CoBi₃O₆ (space group Cmc2₁, #36) | r²SCAN+U shifted to the HSE06 gap | refractive index at 589 nm (along a): 2.52 | refractive index at 589 nm (along b): 2.46 | refractive index at 589 nm (along c): 2.66
IrPuSrO₆ (space group P3̄1c, #163) | r²SCAN shifted to the HSE06 gap | refractive index at 589 nm (across c): 3.46 | refractive index at 589 nm (along c): 2.43
P₃BrCl₁₄ (space group I4/m, #87) | r²SCAN+rVV10 shifted to the HSE06 gap | refractive index at 589 nm (across c): 2.03 | refractive index at 589 nm (along c): 2.06
PbTl₂Br₂F₂ (space group I4/mmm, #139) | r²SCAN+rVV10 shifted to the HSE06 gap | refractive index at 589 nm (across c): 2.15 | refractive index at 589 nm (along c): 2.39
Na₂O₂·8H₂O (space group C2/c, #15) | r²SCAN+rVV10 shifted to the HSE06 gap | refractive index at 589 nm (along b): 1.47 | refractive index at 589 nm (at 47° from a): 1.48 | refractive index at 589 nm (at 19° from c): 1.48
PaPtRbTe₃ (space group Cmcm, #63) | r²SCAN+rVV10 shifted to the HSE06 gap | refractive index at 589 nm (along a): 3.46 | refractive index at 589 nm (along b): 2.73 | refractive index at 589 nm (along c): 3.02
UPdBaO₆ (space group P3̄1c, #163) | r²SCAN shifted to the HSE06 gap | refractive index at 589 nm (across c): 2.35 | refractive index at 589 nm (along c): 2.11
Pb2(HF2)F3 (space group Cmcm) | r²SCAN shifted to the HSE06 gap+SOC | refractive index at 589 nm (along a): 1.61 | refractive index at 589 nm (along b): 1.58 | refractive index at 589 nm (along c): 1.61